DFT results

HSE06 predicts that PdCu5 (Cmmm) has an energy of formation of -0.11 eV/atom.
MACE-MPA-0 (machine-learned potential) gives Ti4Ir (I4/m, no. 87) an elastic constant C44 of 64.13 GPa, a Poisson's ratio (Hill average) of 0.352, a longitudinal speed of sound in a polycrystal of 5.396 km/s, a transverse speed of sound in a polycrystal of 2.578 km/s and an elastic Debye temperature of 342.1 K.
MACE-MPA-0 (machine-learned potential) predicts that TiAuZn2 (Fm-3m) has an energy of formation of -0.25 eV/atom.
MS-B86bl gives Hf2Ti3Pt (R-3m, no. 166) a volume of 18.2 Å³/atom.
PBEsol gives Si4GeSn3 (Pmm2, no. 25) ((010) in-plane biaxial strain of -0.8%) a lowest optical phonon at the zone centre (negative if imaginary) of 56.53 cm⁻¹.
AM05 predicts that Sr2LuSbO6 (C2/m) (on the lattice of Sr2LuBiO6) has a theoretical band gap of 2.68 eV.
PBEsol predicts that CsAuSe3 (C2/c, no. 15) ([001], [010] shear strain component = +1.2%) has a mean distance to the nearest neighbour of 2.639 Å, a shortest distance from Cs to its first shell of neighbours of 3.503 Å and a longest distance from Cs to its first shell of neighbours of 3.819 Å.
r2SCAN gives BaCaCuAl (R3m, no. 160) (lattice fixed to that of BaCaCuGa) a mean distance to the nearest neighbour of 2.897 Å and a mean distance from the Al site to its 3 nearest neighbours of 2.532 Å.
SevenNet-l3i5 (machine-learned potential) gives Mg3Nb2O8 (R-3m, no. 166) a volume of 12.4 Å³/atom.
PBEsol predicts that YPdHgGe2 (F222, no. 22) has a density of states within about 0.4 eV of the Fermi level of 0.276 states/eV per atom and a highest zone-centre vibration of the computed cell of 283.0 cm⁻¹.
PBEsol predicts that KLi2As (R3m) (on the lattice of KLi2P) has a theoretical band gap of 0.17 eV.
SevenNet-l3i5 (machine-learned potential) gives LiAgGa2S4 (I-42m, no. 121) ((001) in-plane biaxial strain of +1.2%) a lowest optical phonon at the zone centre (negative if imaginary) of 62.68 cm⁻¹.
PBEsol predicts that Na2InSbIBr5 (P1, no. 1) has a static permittivity of 19.9.
HSE06+D3(BJ) gives orthorhombic CuGeO3 (remark: not the ground state) a largest spin moment on one atom of 0.776 μB.
r2SCAN predicts that Zr3FeZn2 (P4/mmm, no. 123) has a lowest optical phonon at the zone centre (negative if imaginary) of 75.37 cm⁻¹.
PBEsol0+SOC gives BeZn4S5 (I-4m2) a theoretical smallest direct gap of 4.284 eV.